Relaxed structures from a DFT study of a Ga vacancy near the interface of Al2O3 on Ga-terminated GaAs(001)

They can include metastable forms and reference structures, such as a clean host or a free molecule. Learned potentials proposed many of the starting structures, and made any amorphous part.

A periodic cell (Al56As48Ga55H2O95, charge -3), relaxed in r2SCAN:
256
Lattice="11.3358 0 0 0 11.3358 0 -0.0466 0.1965 31.2178" pbc="T T T"
Ga 8.678 8.694 0.141
O 1.733 4.106 0.236
Ga 2.605 8.816 0.186
Ga 8.161 2.76 0.265
Ga 5.789 5.542 0.294
Ga 0.153 11.245 0.273
Ga 5.275 0.471 0.474
Ga 2.86 2.913 0.963
As 9.822 4.305 1.366
As 1.272 7.168 1.454
As 7.068 7.281 1.481
As 4.105 10.055 1.684
As 9.902 10.068 1.713
As 1.329 1.34 1.887
As 6.959 1.468 1.871
As 4.366 4.46 1.926
Ga 8.457 5.746 2.903
Ga 11.211 2.968 2.975
Ga 2.69 5.848 3.022
Ga 11.292 8.541 3.033
Ga 5.607 8.611 2.995
Ga 8.447 0.046 3.18
Ga 5.686 2.978 3.313
Ga 2.772 11.349 3.269
As 1.315 4.355 4.429
As 9.839 7.133 4.426
As 4.152 7.234 4.449
As 9.834 1.568 4.492
As 6.99 9.965 4.516
As 4.183 1.514 4.588
As 7.12 4.442 4.552
As 1.308 9.933 4.565
Ga 11.238 0.101 5.909
Ga 2.714 2.946 5.927
Ga 5.571 5.806 5.893
Ga 11.248 5.75 5.892
Ga 8.424 8.536 5.904
Ga 5.6 0.08 5.97
Ga 8.452 2.954 5.965
Ga 2.763 8.581 5.965
As 1.311 1.506 7.342
As 7.009 1.527 7.342
As 4.157 4.369 7.305
As 1.32 7.162 7.33
As 9.822 9.999 7.304
As 9.857 4.356 7.362
As 6.983 7.177 7.351
As 4.16 10.012 7.365
Ga 8.414 0.079 8.746
Ga 2.73 0.088 8.789
Ga 5.556 2.936 8.754
Ga 11.232 2.915 8.788
Ga 8.402 5.748 8.779
Ga 2.737 5.763 8.757
Ga 5.566 8.595 8.793
Ga 11.247 8.602 8.763
As 1.313 4.353 10.146
As 4.147 1.519 10.17
As 9.806 1.481 10.18
As 6.973 4.332 10.183
As 4.126 7.182 10.183
As 9.815 7.188 10.162
As 1.319 10.001 10.207
As 6.989 10.03 10.159
Ga 5.567 0.09 11.607
Ga 11.224 0.087 11.643
Ga 2.698 2.936 11.574
Ga 8.358 2.868 11.62
Ga 5.547 5.769 11.607
Ga 11.25 5.778 11.592
Ga 8.384 8.601 11.591
Ga 2.722 8.574 11.687
As 9.804 4.325 12.931
As 1.299 1.555 13.003
As 4.091 4.352 12.964
As 6.932 7.231 12.986
As 4.191 10.023 13.022
As 9.809 9.966 13.016
As 6.934 1.485 13.085
As 1.29 7.13 13.076
Ga 8.343 5.731 14.285
Ga 5.416 2.949 14.442
Ga 11.211 2.996 14.441
Ga 2.675 11.395 14.396
Ga 2.817 5.775 14.534
Ga 11.238 8.61 14.532
Ga 8.396 11.343 14.465
Ga 5.491 8.545 14.57
As 6.828 4.477 15.699
As 9.803 1.504 15.805
As 9.744 6.987 15.783
As 1.537 9.86 15.816
As 4.035 1.522 15.904
As 1.318 4.313 15.921
As 3.916 7.369 15.98
As 7.075 9.935 15.998
Ga 0.194 0.133 16.924
Ga 8.093 2.856 16.904
Ga 5.712 0.268 17.165
Ga 5.51 6.063 17.179
Ga 0.088 5.944 17.341
Ga 8.245 8.075 17.36
Ga 2.35 2.625 17.465
O 0.692 7.573 17.799
O 6.851 1.71 17.908
O 6.66 7.351 18.038
O 1.247 1.219 18.139
H 5.01 5.137 18.366
O 11.064 10.477 18.427
O 8.619 3.61 18.484
O 4.746 10.88 18.622
Al 11.231 8.746 18.742
O 9.44 8.171 18.817
O 2.909 3.674 18.872
O 11.249 4.941 18.911
O 4.319 7.923 19.302
Al 7.49 2.345 19.522
O 2.045 9.951 19.485
Al 1.026 11.349 19.565
Al 10.003 3.781 19.683
Al 6.068 7.65 19.788
Al 3.669 9.52 19.79
Al 5.261 0.417 20.016
Al 4.336 3.624 20.045
O 6.316 3.714 20.124
Al 1.419 4.648 20.105
O 1.972 6.471 20.247
O 6.948 0.608 20.3
O 9.112 2.201 20.291
O 0.328 3.084 20.374
O 7.618 6.854 20.356
O 4.421 1.904 20.555
Al 9.105 7.727 20.551
O 11.239 8.463 20.56
O 6.199 9.256 20.644
Al 3.63 6.884 20.719
Al 7.217 5.19 20.838
O 10.921 11.261 20.814
O 9.066 4.77 20.903
O 5.305 6.231 20.918
O 1.862 0.902 21.032
O 3.127 4.385 21.127
O 8.829 9.345 21.231
O 4.266 10.804 21.168
Al 7.432 10.463 21.305
Al 9.77 1.107 21.393
Al 0.676 6.998 21.369
O 3.535 8.468 21.556
Al 10.512 9.763 21.614
Al 3.443 0.987 21.743
Al 0.936 2.214 21.735
O 0.368 5.239 21.652
O 9.933 7.069 22.097
O 8.592 0.258 22.281
Al 5.031 9.34 22.278
Al 10.027 5.224 22.393
O 6.959 5.207 22.594
O 10.794 1.811 22.671
O 3.498 6.359 22.825
O 2.131 2.814 22.862
Al 3.028 4.513 22.919
O 6.49 10.389 22.915
Al 5.421 6.174 22.986
O 1.086 7.704 22.958
O 6.052 7.922 23.022
O 6.75 2.094 23.257
O 10.82 9.736 23.35
O 4.02 0.835 23.41
O 9.103 3.832 23.4
O 4.706 4.232 23.438
Al 7.313 3.778 23.527
Al 2.804 7.908 23.452
O 3.812 9.455 23.745
Al 7.676 0.366 23.792
Al 10.734 7.578 23.807
O 10.713 5.797 24.044
Al 9.911 2.435 24.065
Al 7.158 8.879 24.071
Al 5.349 1.667 24.209
O 1.533 0.769 24.302
Al 0.41 10.756 24.493
Al 3.1 10.928 24.506
Al 1.616 2.644 24.622
O 2.148 4.462 24.556
O 8.267 10.198 24.599
O 8.813 7.807 24.686
O 8.791 1.405 24.898
O 5.3 6.254 24.856
O 11.221 3.086 25.023
O 1.768 9.839 25.107
O 6.428 0.546 25.232
O 6.797 4.149 25.161
Al 4.978 4.476 25.211
Al 10.906 4.805 25.427
O 2.408 7.228 25.351
O 4.653 2.671 25.453
O 11.081 8.182 25.544
Al 9.541 9.376 25.47
O 6.132 8.95 25.605
O 10.605 10.815 25.827
Al 2.316 5.536 25.944
O 4.019 11.436 25.973
Al 1.43 8.472 26.128
Al 5.805 7.281 26.168
Al 5.663 10.521 26.336
Al 7.797 1.179 26.436
O 2.078 2.343 26.408
O 9.409 5.107 26.361
Al 8.939 7.103 26.473
Al 3.75 1.775 26.601
O 3.839 4.91 26.593
Al 7.579 4.562 26.675
O 0.692 5.273 26.73
O 7.309 6.48 26.712
O 7.956 2.802 27.087
O 8.909 8.919 27.08
O 4.646 7.222 27.517
Al 10.549 11.092 27.549
O 6.682 11.508 27.63
O 2.122 8.992 27.728
O 9.084 0.685 27.841
Al 0.895 2.305 27.761
O 4.867 9.836 27.836
O 6.129 4.519 27.862
O 0.718 0.56 28.011
O 10.713 3.171 28.008
O 9.914 6.911 27.989
Al 10.426 5.186 28.097
O 4.403 1.721 28.221
Al 4.591 5.526 28.207
Al 3.788 8.527 28.344
Al 9.053 2.681 28.465
O 11.028 9.709 28.515
Al 9.678 8.551 28.732
Al 4.895 11.338 28.72
O 8.722 4.519 28.862
Al 1.462 10.347 28.861
O 1.876 2.828 29.136
O 3.183 5.291 29.162
O 3.067 11.297 29.247
Al 7.725 11.465 29.212
Al 7.032 4.903 29.319
Al 3.173 1.72 29.513
O 0.179 5.394 29.55
O 5.793 6.127 29.718
O 8.437 9.841 29.707
Al 1.776 4.578 29.771
O 8.311 1.855 29.905
O 3.543 8.441 30.033
O 6.032 11.458 30.083
H 10.783 0.949 30.369
O 9.809 7.729 30.459
O 1.218 10.152 30.665
O 6.891 4.237 30.942
O 3.942 1.966 31.058
Ga 10.895 6.264 31.111

A periodic cell (Al56As48Ga55H2O95, charge -3), relaxed in r2SCAN:
256
Lattice="11.3358 0 0 0 11.3358 0 -0.0466 0.1965 31.2178" pbc="T T T"
Ga 8.671 8.693 0.158
Ga 2.584 8.807 0.212
Ga 8.161 2.75 0.255
O 1.726 4.092 0.26
Ga 5.795 5.521 0.3
Ga 0.143 11.248 0.297
Ga 5.275 0.465 0.488
Ga 2.868 2.909 0.98
As 9.822 4.294 1.371
As 1.265 7.153 1.461
As 7.071 7.271 1.478
As 4.107 10.049 1.69
As 9.905 10.062 1.727
As 1.342 1.333 1.9
As 6.969 1.465 1.87
As 4.378 4.454 1.936
Ga 8.474 5.75 2.907
Ga 11.233 2.974 2.98
Ga 2.708 5.855 3.027
Ga 11.312 8.544 3.042
Ga 5.624 8.615 2.997
Ga 8.465 0.056 3.188
Ga 5.712 2.982 3.319
Ga 2.798 11.354 3.282
As 1.344 4.361 4.431
As 9.866 7.137 4.428
As 4.18 7.24 4.448
As 9.863 1.576 4.493
As 7.015 9.971 4.516
As 4.215 1.521 4.593
As 7.151 4.448 4.553
As 1.337 9.936 4.569
Ga 11.281 0.118 5.908
Ga 2.758 2.966 5.93
Ga 5.615 5.824 5.891
Ga 11.292 5.768 5.896
Ga 8.467 8.555 5.903
Ga 5.643 0.096 5.974
Ga 8.497 2.972 5.967
Ga 2.808 8.597 5.967
As 1.361 1.524 7.336
As 7.061 1.545 7.34
As 4.212 4.389 7.301
As 1.376 7.179 7.33
As 7.034 7.195 7.344
As 9.874 10.018 7.3
As 9.907 4.375 7.359
As 4.21 10.027 7.364
Ga 8.481 0.11 8.744
Ga 2.791 0.116 8.783
Ga 11.296 2.944 8.782
Ga 5.623 2.967 8.753
Ga 2.812 5.796 8.757
Ga 8.463 5.778 8.775
Ga 5.635 8.623 8.788
Ga 11.315 8.632 8.759
As 1.393 4.378 10.13
As 9.888 7.215 10.148
As 7.066 10.056 10.148
As 4.22 1.544 10.155
As 9.878 1.514 10.175
As 7.044 4.365 10.181
As 4.208 7.216 10.182
As 1.387 10.036 10.205
Ga 5.655 0.129 11.59
Ga 11.304 0.134 11.645
Ga 8.444 2.913 11.618
Ga 2.783 2.967 11.56
Ga 0.008 5.815 11.567
Ga 5.637 5.811 11.616
Ga 8.476 8.639 11.579
Ga 2.819 8.627 11.679
As 4.171 4.384 12.947
As 9.929 4.353 12.912
As 1.392 1.598 13.001
As 1.384 7.175 13.039
As 7.042 7.276 12.983
As 9.885 10.018 13.011
As 4.287 10.081 13.019
As 7.021 1.521 13.066
Ga 8.507 5.792 14.252
Ga 2.8 0.147 14.408
Ga 5.513 2.989 14.416
Ga -0.01 3.039 14.46
Ga 2.886 5.805 14.504
Ga 0.036 8.686 14.484
Ga 8.468 11.391 14.476
Ga 5.604 8.608 14.56
As 6.999 4.491 15.604
As 9.929 7.073 15.733
As 9.919 1.524 15.802
As 1.655 9.924 15.792
As 4.128 1.619 15.937
As 1.394 4.391 15.946
As 4.023 7.387 15.906
As 7.166 9.995 16.022
Ga 0.313 0.167 16.945
Ga 8.195 2.864 16.877
Ga 5.652 6.044 17.002
Ga 5.787 0.338 17.201
Ga 8.476 8.104 17.331
Ga 0.16 6.054 17.385
Ga 2.434 2.753 17.53
O 6.776 7.44 17.772
O 0.922 7.611 17.846
O 6.972 1.719 17.867
O 1.352 1.286 18.169
H 5.209 5.14 18.181
O 8.672 3.628 18.453
O 11.251 10.473 18.455
O 4.724 11.074 18.685
O 11.259 4.982 18.886
O 9.346 7.908 18.909
Al 0.697 8.92 18.894
O 2.911 3.843 18.952
O 4.44 7.983 19.063
Al 6.194 7.967 19.365
O 2.144 9.952 19.449
Al 7.523 2.383 19.506
Al 1.076 11.45 19.597
Al 9.963 3.884 19.689
Al 3.875 9.637 19.773
Al 5.199 0.638 20.114
O 6.364 3.647 20.091
Al 1.364 4.676 20.11
O 2.039 6.487 20.227
O 6.911 0.723 20.308
Al 4.245 3.881 20.265
O 9.105 2.292 20.354
O 0.255 3.147 20.399
Al 3.72 6.941 20.378
O 7.222 6.918 20.379
O 6.2 9.43 20.377
O 4.87 5.607 20.646
Al 8.859 7.62 20.56
O 0.125 8.531 20.6
O 4.365 2.086 20.752
O 8.94 4.965 20.821
Al 6.965 5.194 20.77
O 10.912 11.261 20.813
O 1.845 0.967 21.034
O 8.775 9.343 21.125
Al 7.408 10.515 21.214
O 4.238 10.912 21.217
O 2.732 4.227 21.309
O 3.74 8.46 21.299
Al 9.781 1.131 21.385
Al 0.795 7.052 21.373
Al 10.466 9.711 21.528
O 0.236 5.375 21.571
Al 0.954 2.323 21.741
Al 3.373 1.106 21.879
O 9.748 7.166 22.119
O 8.569 0.268 22.248
Al 9.916 5.321 22.33
Al 4.945 9.321 22.306
O 6.749 5.201 22.553
O 10.801 1.844 22.667
O 6.46 10.321 22.843
O 2.159 2.632 23.009
Al 2.912 4.525 23.04
O 3.451 6.385 23.024
O 1.05 7.647 23.035
O 5.957 7.872 23.006
Al 5.288 6.144 23.198
O 6.662 2.073 23.265
O 9.009 3.834 23.301
O 10.742 9.646 23.311
O 3.98 0.747 23.51
Al 7.223 3.773 23.473
O 4.582 4.238 23.569
O 3.686 9.358 23.708
Al 7.634 0.338 23.753
Al 10.63 7.6 23.765
Al 2.668 7.801 23.77
Al 9.825 2.448 24.01
O 10.607 5.802 24.006
Al 7.105 8.829 24.049
Al 5.308 1.611 24.262
O 1.455 0.641 24.389
Al 0.332 10.631 24.482
Al 3.022 10.844 24.543
O 1.936 4.441 24.594
O 8.204 10.17 24.571
Al 1.497 2.527 24.679
O 8.691 7.784 24.705
O 8.735 1.384 24.857
O 11.115 3.045 25.034
O 5.297 6.221 25.002
O 6.788 4.139 25.143
O 1.692 9.682 25.104
O 6.388 0.482 25.227
Al 4.97 4.415 25.324
Al 10.88 4.793 25.375
O 4.663 2.609 25.535
O 2.297 7.158 25.507
Al 9.425 9.342 25.495
O 10.955 8.115 25.571
O 6.08 8.919 25.606
O 10.541 10.741 25.826
Al 2.225 5.442 26.027
O 3.952 11.354 26.014
Al 1.281 8.415 26.238
O 9.382 5.095 26.331
Al 5.824 7.275 26.269
Al 7.761 1.142 26.411
O 2.025 2.295 26.434
Al 5.627 10.484 26.36
Al 8.939 7.06 26.477
Al 3.697 1.705 26.626
O 3.756 4.838 26.624
Al 7.574 4.537 26.671
O 0.599 5.221 26.769
O 7.311 6.456 26.799
O 7.915 2.764 27.064
O 8.836 8.884 27.11
Al 10.506 11.049 27.545
O 4.603 7.189 27.552
O 6.646 11.477 27.628
O 9.046 0.652 27.823
Al 0.848 2.261 27.8
O 6.062 4.487 27.823
O 2.069 8.961 27.776
O 4.841 9.791 27.867
O 0.673 0.515 28.021
O 10.672 3.129 28.025
O 9.913 6.886 27.995
Al 10.408 5.152 28.078
O 4.356 1.675 28.242
Al 4.526 5.492 28.226
Al 9.007 2.647 28.445
Al 3.745 8.494 28.376
O 10.99 9.664 28.506
Al 9.633 8.516 28.746
Al 4.854 11.297 28.746
O 8.659 4.493 28.796
Al 1.415 10.321 28.893
O 3.088 5.293 29.14
O 1.838 2.79 29.163
Al 7.692 11.441 29.21
Al 6.978 4.869 29.284
O 3.025 11.262 29.276
Al 3.139 1.685 29.543
O 0.123 5.344 29.568
O 5.722 6.063 29.712
O 8.415 9.828 29.719
Al 1.721 4.544 29.794
O 8.283 1.833 29.893
O 3.524 8.42 30.065
O 6.009 11.436 30.09
H 10.784 0.955 30.387
O 9.781 7.71 30.466
O 1.176 10.126 30.688
O 6.897 4.228 30.923
O 3.938 1.956 31.067
Ga 10.867 6.249 31.119

A periodic cell (Al56As48Ga55H2O95, charge -3), relaxed in r2SCAN:
256
Lattice="11.3358 0 0 0 11.3358 0 -0.0466 0.1965 31.2178" pbc="T T T"
O 1.733 4.127 0.244
Ga 8.681 8.701 0.155
Ga 2.616 8.818 0.179
Ga 8.157 2.774 0.278
Ga 5.782 5.556 0.299
Ga 0.156 11.242 0.274
Ga 5.261 0.481 0.508
Ga 2.854 2.925 0.964
As 9.821 4.319 1.375
As 1.276 7.181 1.46
As 7.066 7.291 1.487
As 4.094 10.059 1.701
As 9.904 10.079 1.723
As 1.325 1.349 1.888
As 6.956 1.485 1.889
As 4.363 4.47 1.931
Ga 8.459 5.761 2.906
Ga 11.212 2.98 2.977
Ga 2.691 5.86 3.024
Ga 5.607 8.624 3
Ga 11.298 8.555 3.036
Ga 8.449 0.063 3.185
Ga 2.767 0.026 3.274
Ga 5.688 2.998 3.321
As 1.319 4.365 4.432
As 9.845 7.146 4.428
As 9.839 1.582 4.498
As 4.156 7.245 4.454
As 6.995 9.978 4.52
As 4.186 1.526 4.588
As 7.125 4.46 4.558
As 1.31 9.946 4.573
Ga 11.245 0.117 5.911
Ga 2.723 2.958 5.924
Ga 5.58 5.823 5.895
Ga 11.256 5.765 5.89
Ga 8.434 8.551 5.902
Ga 5.607 0.096 5.967
Ga 8.46 2.972 5.965
Ga 2.772 8.596 5.965
As 1.323 1.521 7.342
As 7.019 1.543 7.34
As 4.17 4.379 7.302
As 1.332 7.176 7.329
As 9.833 10.014 7.304
As 9.867 4.373 7.363
As 6.995 7.193 7.351
As 4.17 10.029 7.365
Ga 8.428 0.098 8.738
Ga 2.751 5.771 8.745
Ga 2.743 0.105 8.785
Ga 11.248 2.933 8.781
Ga 5.575 2.956 8.751
Ga 8.417 5.769 8.777
Ga 5.581 8.614 8.785
Ga 11.262 8.619 8.757
As 1.326 4.371 10.144
As 4.162 1.542 10.163
As 9.825 1.499 10.171
As 6.995 4.351 10.186
As 4.146 7.187 10.164
As 9.835 7.207 10.16
As 1.335 10.017 10.205
As 7.008 10.048 10.15
Ga 5.588 0.115 11.585
Ga 11.241 0.11 11.634
Ga 8.396 2.894 11.614
Ga 2.716 2.958 11.568
Ga 5.569 5.793 11.601
Ga 11.268 5.797 11.591
Ga 8.408 8.626 11.581
Ga 2.74 8.566 11.658
As 9.84 4.346 12.947
As 1.318 1.576 12.996
As 4.102 4.386 12.957
As 6.968 7.249 12.978
As 4.223 10.007 12.967
As 9.832 9.987 13.014
As 6.965 1.51 13.059
As 1.309 7.144 13.078
Ga 8.371 5.753 14.294
Ga 2.692 11.352 14.31
Ga 5.446 2.975 14.397
Ga 8.425 11.382 14.448
Ga 11.268 3.036 14.464
Ga 2.834 5.797 14.549
Ga 5.535 8.577 14.541
Ga 11.253 8.62 14.529
As 6.829 4.51 15.692
As 4.07 1.464 15.754
As 9.823 1.55 15.791
As 9.767 7.008 15.81
As 1.547 9.885 15.8
As 3.961 7.416 15.949
As 1.38 4.327 15.988
As 7.115 9.972 15.988
Ga 0.196 0.16 16.894
Ga 8.117 2.907 16.885
Ga 5.76 0.345 17.094
Ga 5.551 6.133 17.171
Ga 2.509 2.523 17.38
Ga 0.115 5.978 17.378
Ga 8.281 8.137 17.383
O 0.717 7.605 17.843
O 6.883 1.733 17.87
O 6.669 7.468 18.049
O 1.264 1.24 18.109
H 5.088 5.328 18.418
O 11.023 10.514 18.403
O 8.614 3.652 18.484
O 3.556 3.341 18.573
O 4.734 10.981 18.573
Al 11.26 8.792 18.778
O 9.461 8.188 18.864
O 11.223 5.008 18.979
O 4.273 8.071 19.298
Al 3.673 9.717 19.442
O 1.999 9.99 19.382
Al 7.491 2.341 19.493
Al 0.961 11.389 19.525
Al 9.976 3.795 19.693
Al 6.056 7.694 19.787
Al 5.286 0.397 20.048
Al 4.392 3.504 20.061
O 6.326 3.694 20.13
O 6.97 0.599 20.257
O 9.099 2.217 20.277
Al 1.261 4.74 20.277
O 1.913 6.502 20.304
O 0.297 3.123 20.388
O 7.587 6.844 20.378
Al 3.573 7.005 20.612
Al 9.064 7.746 20.576
O 11.289 8.55 20.601
O 6.211 9.288 20.626
O 4.486 1.839 20.733
Al 7.233 5.157 20.824
O 10.864 11.299 20.808
O 9.055 4.774 20.941
O 5.221 6.322 20.882
O 1.814 0.906 20.988
O 3.011 4.265 20.999
O 4.183 10.708 21.065
O 8.82 9.356 21.275
Al 7.42 10.474 21.342
Al 9.693 1.117 21.415
Al 0.621 7.068 21.442
Al 10.502 9.801 21.644
Al 3.379 0.858 21.707
Al 0.873 2.191 21.731
O 0.352 5.272 21.749
O 3.506 8.328 21.754
O 9.955 7.083 22.078
O 8.508 0.3 22.308
Al 4.959 9.344 22.275
Al 10.006 5.243 22.445
O 6.808 5.145 22.556
O 10.73 1.829 22.667
O 1.998 2.835 22.872
Al 2.951 4.436 22.88
O 3.513 6.181 22.911
Al 5.404 6.291 22.898
O 6.41 10.414 22.901
O 1.079 7.684 23.033
O 6.062 7.954 22.997
O 6.698 2.111 23.265
O 3.938 0.845 23.372
O 4.571 3.835 23.435
O 9.081 3.861 23.413
O 10.842 9.754 23.363
Al 7.313 3.777 23.539
Al 2.829 7.832 23.461
Al 7.557 0.412 23.844
O 3.802 9.466 23.785
Al 5.051 2.126 23.864
Al 10.727 7.598 23.88
Al 9.877 2.44 24.086
O 10.676 5.81 24.08
Al 7.115 8.937 24.059
O 1.495 0.781 24.311
O 8.285 10.183 24.504
Al 0.399 10.759 24.537
Al 3.099 10.928 24.545
O 2.147 4.434 24.583
Al 1.569 2.638 24.653
O 8.851 7.798 24.698
O 5.269 6.194 24.774
O 8.741 1.443 24.907
O 11.184 3.095 25.043
O 6.761 4.161 25.147
Al 4.934 4.441 25.227
O 1.76 9.872 25.172
O 6.492 0.456 25.335
O 2.418 7.226 25.366
O 4.697 2.632 25.514
Al 10.882 4.81 25.462
Al 9.507 9.396 25.479
O 11.091 8.211 25.586
O 6.11 8.926 25.588
O 10.561 10.837 25.84
Al 2.303 5.532 25.952
O 3.994 11.401 26.012
Al 5.764 7.25 26.11
Al 1.445 8.478 26.153
Al 5.658 10.523 26.338
O 2.08 2.329 26.425
O 9.383 5.101 26.386
Al 7.732 1.188 26.46
Al 8.904 7.112 26.483
Al 3.763 1.731 26.614
O 3.836 4.92 26.595
Al 7.552 4.558 26.667
O 0.682 5.285 26.74
O 7.273 6.469 26.658
O 7.936 2.816 27.106
O 8.871 8.927 27.084
O 4.639 7.218 27.494
Al 10.532 11.106 27.565
O 6.648 0.205 27.737
Al 0.896 2.305 27.78
O 2.129 8.979 27.758
O 9.069 0.701 27.866
O 6.123 4.529 27.868
O 4.889 9.828 27.857
O 0.71 0.559 28.024
O 10.709 3.172 28.021
O 9.866 6.913 28.005
Al 10.389 5.187 28.129
O 4.397 1.721 28.245
Al 4.588 5.535 28.214
Al 3.806 8.528 28.356
Al 9.046 2.669 28.472
O 11.015 9.709 28.512
Al 9.659 8.563 28.739
Al 4.939 11.344 28.735
O 8.722 4.513 28.901
Al 1.463 10.348 28.862
O 1.873 2.824 29.159
O 3.172 5.297 29.156
Al 7.026 4.898 29.331
O 3.07 11.284 29.261
Al 7.717 11.479 29.257
Al 3.17 1.704 29.526
O 0.17 5.403 29.559
O 5.787 6.13 29.72
O 8.437 9.847 29.727
Al 1.769 4.581 29.774
O 8.31 1.865 29.934
O 3.57 8.418 30.05
O 6.028 11.448 30.149
H 10.783 0.947 30.373
O 9.811 7.737 30.472
O 1.214 10.143 30.668
O 6.877 4.244 30.958
O 3.93 1.968 31.077
Ga 10.896 6.276 31.12
